{"compound": "MoAlCu4", "space_group": "C2", "method": "DFT-PBEsol", "average distance between Al and its 12 nearest neighbours [Å]": 2.618, "average distance between Cu and its 12 nearest neighbours [Å]": 2.618}
{"compound": "orthorhombic Fe6Ni8AlGa", "space_group": "Cmmm", "method": "DFT-PBEsol", "average distance between Al and its 12 nearest neighbours [Å]": 2.502}
{"compound": "monoclinic ordered Ti4Al1.5Ga1.5", "space_group": "C2/m", "method": "DFT-r2SCAN", "average distance between Al and its 12 nearest neighbours [Å]": 2.762, "average distance between Ga and its 12 nearest neighbours [Å]": 2.763}
{"compound": "monoclinic Sc6Pt4AlGa", "space_group": "C2/m", "method": "DFT-r2SCAN", "average distance between Al and its 12 nearest neighbours [Å]": 2.962, "average distance between Ga and its 12 nearest neighbours [Å]": 2.978}